Calculated properties

With ωB97X-D3(BJ), we obtain for gaseous SbH2(NCO) (name: dihydrido(isocyanato)antimony) a distance from central Sb to ligand H of 1.701 angstrom, a distance between the antimony and nitrogen atoms of 2.029 angstrom, a H–Sb–H valence angle of 91 deg, a narrowest H–Sb–N angle of 93 deg and a widest H–Sb–N angle of 94 deg.
Calculations on gaseous SbH2(SiH3) with PBE0-D3(BJ) yield a distance from the central Sb to the ligand H atom of 1.709 angstrom, a distance from the central Sb to the ligand Si atom of 2.574 angstrom, an IAO charge on the central Sb of 0.16 e and a net Bader charge on the Sb center of 0.58 e.
Calculations on gaseous SbH2(OMe)⁻ (doublet, anion of: dihydrido(methoxo)antimony) with ωB97X-D3(BJ) yield a distance from central Sb to ligand H of 1.723 angstrom, a distance between the antimony and oxygen atoms of 2.209 angstrom, a H–Sb–H valence angle of 94 deg and a θ(H–Sb–O) of 84 deg.
Calculations on gaseous SbHMe⁺ (singlet, cation of: hydrido(methyl)antimony) with ωB97X-D3(BJ) yield a distance from central Sb to ligand H of 1.700 angstrom, a distance between the antimony and carbon atoms of 2.093 angstrom and a θ(C–Sb–H) of 93 deg.
Calculations on gaseous SbHCl⁺ (singlet, cation of: chlorohydridoantimony) with ωB97X-D3(BJ) yield a distance between the antimony and hydrogen atoms of 1.704 angstrom, a distance between the antimony and chlorine atoms of 2.234 angstrom and a θ(Cl–Sb–H) of 94 deg.
With PBE0-D3(BJ), we obtain for gaseous SbHCl2 a distance from the central Sb to the ligand H atom of 1.717 angstrom, a distance from the central Sb to the ligand Cl atom of 2.344 angstrom, an IAO charge on the central Sb of 0.84 e and a net Bader charge on the Sb center of 1.42 e.
With PBE0-D3(BJ), we obtain for gaseous SbH2(OiPr) a distance from the central Sb to the ligand H atom of 1.724 angstrom, a distance from the central Sb to the ligand O atom of 1.957 angstrom, an IAO charge on the central Sb of 0.72 e and a net Bader charge on the Sb center of 1.32 e.
With ωB97X-D3(BJ), we obtain for gaseous SbH2Br (name: bromodihydridoantimony) a distance from central Sb to ligand H of 1.702 angstrom, a distance between the antimony and bromine atoms of 2.491 angstrom, a θ(Br–Sb–H) of 94 deg and a H–Sb–H valence angle of 91 deg.
Calculations on gaseous SbH2(NCO)⁺ (doublet, cation of: dihydrido(isocyanato)antimony) with ωB97X-D3(BJ) yield a distance from central Sb to ligand H of 1.685 angstrom, a distance between the antimony and nitrogen atoms of 1.933 angstrom, a H–Sb–H valence angle of 110 deg, a narrowest H–Sb–N angle of 102 deg and a widest H–Sb–N angle of 106 deg.